{"compound": "beta-gallium oxide", "system": "Cl_O-Zn_Ga, charge +1, spin 1/2, on the Ga site with 4 O at a mean 1.84 Å and the O site with 3 Ga at a mean 1.91 Å, about C1 symmetry, nucleus: Ga with 6 O at 1.92 to 2.08 Å, 2.01 Å from the atom with the most spin", "method": "r2SCAN on HSE06 geometries", "quadrupole coupling eQVzz/h of ⁶⁹Ga [MHz]": 10.2, "net spin on the atom (in its Voronoi cell) [electrons]": -0.005}
{"compound": "gallium nitride", "system": "point defect Ca_Ga, charge 0, spin 1/2, about Cs symmetry, nucleus: Ga with 4 N at 1.94 to 1.96 Å, 3.4 Å from the atom with the most spin, mean of 2 alike", "method": "hybrid DFT (HSE06)", "remark": "the sign means little, as η is near 1", "quadrupole coupling eQVzz/h of ⁶⁹Ga [MHz]": -5.27, "field-gradient asymmetry η": 0.97}